First-principles data

HSE06 run on In5N4P (space group R3m, #160), pressure: 20 GPa finished: theoretical energy gap = 0.00 eV
r²SCAN+rVV10 run on NiFeS2 (space group P-4m2, #115) finished: theoretical energy gap = 0.00 eV